First-principles data

compound, space group, system, method, remark, result
Be3 Se4 Zn1, "Pmn2_1, orthorhombic", carriers: holes, "a model fitted to full electron-phonon transport (PBEsol, on bands fitted to HSE06's, with spin-orbit coupling)", -, "peak directionally averaged thermoelectric power factor for holes, predicted by a model fit to full matrix elements 8.8 μW/(cm K²)"
WMoSe4, P-6m2, carriers: holes, "a model fitted to full electron-phonon transport (PBEsol, on bands fitted to HSE06's, with spin-orbit coupling)", -, "peak directionally averaged thermoelectric power factor for holes, predicted by a model fit to full matrix elements 64 μW/(cm K²)"
molybdenite (MoS2), "P6_3/mmc, hexagonal", carriers: holes, "a model fitted to full electron-phonon transport (PBEsol, on bands fitted to HSE06's)", -, "peak directionally averaged thermoelectric power factor for holes, predicted by a model fit to full matrix elements 28 μW/(cm K²)"
Al2 Sn1 Te1, "I-42d, tetragonal", carriers: holes, "a model fitted to full electron-phonon transport (PBEsol, on bands fitted to HSE06's, with spin-orbit coupling)", -, "peak directionally averaged thermoelectric power factor for holes, predicted by a model fit to full matrix elements 19 μW/(cm K²)"
O1 Sr1 Te1 Zn1, "P6_3mc, hexagonal", carriers: holes, "a model fitted to full electron-phonon transport (PBEsol, on bands fitted to HSE06's, with spin-orbit coupling)", -, "peak directionally averaged thermoelectric power factor for holes, predicted by a model fit to full matrix elements 4.1 μW/(cm K²)"
InAl2Sb3, Imm2, -, "a model fitted to full electron-phonon transport (PBEsol, on bands fitted to HSE06's, with spin-orbit coupling)", -, "peak directionally averaged thermoelectric power factor for holes, predicted by a model fit to full matrix elements 23 μW/(cm K²)"
C8 Ge1 Si7, "C2, monoclinic", -, "a model fitted to full electron-phonon transport (PBEsol, on bands fitted to HSE06's)", not converged, "peak directionally averaged thermoelectric power factor for holes, predicted by a model fit to full matrix elements 120 μW/(cm K²); n-type PF_max (averaged over directions, model fitted to full electron-phonon matrix elements) 120 μW/(cm K²)"
B1 S1 Se2 W1, "P3m1, trigonal", carriers: holes, "a model fitted to full electron-phonon transport (PBEsol, on bands fitted to HSE06's, with spin-orbit coupling)", -, "peak directionally averaged thermoelectric power factor for holes, predicted by a model fit to full matrix elements 18 μW/(cm K²)"